First-principles data

tetragonal TiSrO3 (space group No. 140), V_Ti defect, charge -3, spin 1/2, about C1 symmetry, nucleus: Sr with 12 O at 2.60 to 3.05 Å, 3.05 Å from the atom with the most spin, mean of 2 alike | PBEsol on HSE06 geometries (remark: this charge is never the stable one; some of the distortion may be the host's own) | ⁸⁷Sr quadrupolar coupling constant CQ 16.4 MHz | atomic spin population (Voronoi partitioning) 0.000 electrons